Q: What does RPBE on rescaled r2SCAN geometries give for a free-standing [100] NW (diameter 0.61 nm) of RhSi (Pnma) (wire stoichiometry Rh<sub>6</sub>Si<sub>6</sub>, 12 atoms in the 1D unit cell) (remark: not checked against measurements)?
A: The E − E<sub>bulk</sub> per atom at 0 K is 0.984 eV/atom and the (E − E<sub>bulk</sub>)/A at 0 K (A the nominal surface area) is 1.73 J m⁻².

Task: estimate the LC-ωPBE result for an N dangling bond (backed by three Ga) near the interface of Si3N4 on the polar faces of GaN (1.0 Å into the GaN from interface 2, the N face, (000-1), of GaN against Si3N4, total charge 0, reaction: N• + H2 → N-H + H) (remark: one path at one site in one model; the dangling bond's spin starts on another atom; not checked against measurements).
Answer: reaction energy from isolated reactants to isolated products 0.08 eV